{"formula": "N11 Si6 Y3", "sg": "#100", "case": "-1% uniaxial strain parallel to [001]", "xc": "PBE", "strain averaged over the two transverse directions [%]": 0.141}
{"formula": "chalcopyrite CuAlS2", "case": "+2% uniaxial strain parallel to [001]", "xc": "PBE", "strain averaged over the two transverse directions [%]": -0.764}
{"formula": "Nb1 O10 Ta1 V2", "sg": "#75", "case": "+1.6% uniaxial strain parallel to [001]", "xc": "PBEsol", "strain averaged over the two transverse directions [%]": -0.308}
{"formula": "Mn6 O1", "sg": "#162", "case": "+0.5% uniaxial strain parallel to [0001]", "xc": "PBEsol", "strain averaged over the two transverse directions [%]": -0.193}
{"formula": "Co8 Mo1 Nb1 Ta2", "sg": "#156", "case": "-1.6% uniaxial strain parallel to [0001]", "xc": "PBE", "strain averaged over the two transverse directions [%]": 0.474}
{"formula": "Cd3 Se4 Zn1", "sg": "#156", "case": "+3% uniaxial strain parallel to [11-20]", "xc": "PBEsol", "strain averaged over the two transverse directions [%]": -1.067}
{"formula": "Al1 Cu2 In1 Se4", "sg": "#164", "case": "+1.5% uniaxial strain parallel to [11-20]", "xc": "PBE", "strain averaged over the two transverse directions [%]": -0.373}
{"formula": "Mg1 O2 Zn1", "sg": "#156", "case": "+3% uniaxial strain parallel to [0001]", "xc": "PBEsol", "strain averaged over the two transverse directions [%]": -0.902}
{"formula": "MgCdZn2S4", "sg": "P3m1", "case": "+0.75% uniaxial strain along [11-20]", "xc": "PBE", "strain averaged over the two transverse directions [%]": -0.249}
{"formula": "Hf1 O4 W1", "sg": "#123", "case": "-0.75% uniaxial strain parallel to [001]", "xc": "PBEsol", "strain averaged over the two transverse directions [%]": 0.138}
{"formula": "Hf1 S2 Se2 Zr1", "sg": "#164", "case": "+2% uniaxial strain parallel to [1-100]", "xc": "PBE+D3(BJ)", "strain averaged over the two transverse directions [%]": -0.347}
{"formula": "Ti2CN", "sg": "P-3m1", "case": "+1.5% uniaxial strain along [0001]", "xc": "PBE", "strain averaged over the two transverse directions [%]": -0.250}
{"formula": "Al1 C5 Ta3 Zr1", "sg": "#160", "case": "-1.5% uniaxial strain parallel to [0001]", "xc": "LDA", "strain averaged over the two transverse directions [%]": 0.340}
{"formula": "As1 Ba4 Bi1 O12 Sb2", "sg": "#139", "case": "+2% uniaxial strain parallel to [001]", "xc": "PBEsol", "strain averaged over the two transverse directions [%]": -0.413}
{"formula": "Hf2 N5 Ti3", "sg": "#166", "case": "-1% uniaxial strain parallel to [0001]", "xc": "PBE", "strain averaged over the two transverse directions [%]": 0.287}
{"formula": "Al2 Ni1 Ru1", "sg": "#123", "case": "+3.6% uniaxial strain parallel to [001]", "xc": "LDA", "strain averaged over the two transverse directions [%]": -1.058}
{"formula": "Ti7CN6", "sg": "R-3m", "case": "+1.2% uniaxial strain along [0001]", "xc": "PBE", "strain averaged over the two transverse directions [%]": -0.290}
{"formula": "InGa3Te4", "sg": "P3m1", "case": "+0.5% uniaxial strain along [1-100]", "xc": "PBE+D3(BJ)", "strain averaged over the two transverse directions [%]": -0.165}
{"formula": "C5 Nb1 Ta4", "sg": "#166", "case": "-3% uniaxial strain parallel to [0001]", "xc": "PBE", "strain averaged over the two transverse directions [%]": 0.844}
{"formula": "RhAuPb4", "sg": "I422", "case": "+1.6% uniaxial strain along [110]", "xc": "PBEsol", "strain averaged over the two transverse directions [%]": -0.569}
{"formula": "C2 Nb1 Ta1", "sg": "#166", "case": "+1.5% uniaxial strain parallel to [0001]", "xc": "PBEsol", "strain averaged over the two transverse directions [%]": -0.398}
{"formula": "VSn2S3Se3", "sg": "P3m1", "case": "-3.6% uniaxial strain along [1-100]", "xc": "PBE+D3(BJ)", "strain averaged over the two transverse directions [%]": 1.146}
{"formula": "C1 Mo1 W1", "sg": "#119", "case": "+1.6% uniaxial strain parallel to [110]", "xc": "PBEsol", "strain averaged over the two transverse directions [%]": -0.447}
{"formula": "Cu2In2Se3S", "sg": "C2", "case": "-0.8% uniaxial strain along [010]", "xc": "PBE", "remark": "doubtful", "strain averaged over the two transverse directions [%]": 0.341}